We ran r2SCAN+rVV10 on a gain peak (mostly the Si-H stretch of SiH bonded to three Si; the lower in wavenumber of 2 such) in the infrared difference spectrum (after less before, reacting groups only, field normal to the surface, 20 cm-1 line width) of the step Si-H* + SiMe3(NMe2) → Si-SiMe3* + HNMe2 on Si(110) with a full monolayer of H in on-top sites (computational cell 1.3 nm² in area) (remark: not checked against measurements; this method's intensities are noisy on Si and Ge, and weak ones by twofold or more; the product may have lower forms) and found that its IR intensity increase ΔI per cell, as one line of the same peak height is 6.1 km/mol.